NH-precovered Mo(110) (9.1 NH per nm²) with adsorbed Mo(CH2CHCH2)4, 1.75 nm² cell / RPBE//rev-vdW-DF2 (remark: the same calculation in rev-vdW-DF2 missed its lab check on clean surfaces; the layer rearranges into a higher form than its reference, and a lower one may exist; the layer has a lower arrangement that the search missed) / energy of adsorption (negative = exothermic): 1.26 eV / ΔE_ads relative to the clean surface (positive = weaker adsorption): 1.52 eV
SiH3CH3 adsorbed on the N(CH3)2-precovered Si-terminated Mo3Si(110) surface (3.7 N(CH3)2/nm²), 1.35 nm² cell / r2SCAN+rVV10//rev-vdW-DF2 (remark: the same calculation in rev-vdW-DF2 missed its lab check on clean surfaces; the layer rearranges into a higher form than its reference, and a lower one may exist; the search may have missed a lower arrangement of the layer) / energy of adsorption (negative = exothermic): -1.25 eV / ΔE_ads relative to the clean surface (positive = weaker adsorption): 0.29 eV
acetic acid adsorbed on bare anatase TiO2(001), coverage 0.78 per nm², intact / HSE06-D3//r2SCAN+rVV10 (remark: the real surface's reconstruction is left out; the surface is metastable, as it has a lower form; at best metastable, as a reacted form is lower in r2SCAN+rVV10; a bond of the surface opens) / adsorption energy, defined as E(adsorbate/surface) − E(surface) − E(free adsorbate): -2.28 eV
CH3 adsorbed on Si-terminated MnP-type RhSi(011) (axes b < a < c) precovered with 4.4 CH2CHCH2 per nm², 1.58 nm² cell / optB88-vdW//rev-vdW-DF2 (remark: the same calculation in rev-vdW-DF2 missed its lab check on clean surfaces; the layer rearranges into a higher form than its reference, and a lower one may exist) / energy of adsorption (negative = exothermic): -2.06 eV / ΔE_ads relative to the clean surface (positive = weaker adsorption): 0.56 eV
SiCl3N(CH3)2 adsorbate on a Ni/Si-terminated NiSi(010) slab (bulk axes b < a < c) / optB88-vdW//rev-vdW-DF2 (remark: the same calculation in rev-vdW-DF2 missed its lab check) / energy of adsorption (negative = exothermic): -0.81 eV / ΔE_form against gas-phase CH4, NH3, SiH4, HCl and H2: -2.02 eV
SiH3Cl adsorbed on Ru/Si-terminated CsCl-type RuSi(110) precovered with 6.2 CO per nm², 0.97 nm² cell / RPBE//rev-vdW-DF2 (remark: the same calculation in rev-vdW-DF2 missed its lab check on clean surfaces; it may split as it lands) / energy of adsorption (negative = exothermic): 0.12 eV
SiH3Cl adsorbed on Cl-precovered (9.9 nm⁻²) Si-terminated CoSi2(111), 1.12 nm² cell / rev-vdW-DF2 (remark: this method missed its lab check on clean surfaces; the surface itself rearranges; the layer has a lower arrangement that the search missed; may include a further rebuilding of the surface) / energy of adsorption (negative = exothermic): -0.25 eV / ΔE_ads relative to the clean surface (positive = weaker adsorption): 0.04 eV
SiH2Cl2 adsorbed on Si-terminated PtSi(011) (axes b < a < c) precovered with 15.8 Si per nm², 1.58 nm² cell / RPBE//rev-vdW-DF2 (remark: the same calculation in rev-vdW-DF2 missed its lab check on clean surfaces; the search may have missed a lower arrangement of the layer) / energy of adsorption (negative = exothermic): 0.23 eV / ΔE_ads relative to the clean surface (positive = weaker adsorption): 0.01 eV